Simulation summary

[LDA] TiTaZnC (space group R3m): mean density of states in a window of roughly ±0.2 eV centred on E_F = 0.680 states/eV per atom, average v_F = 3.027 10⁵ m/s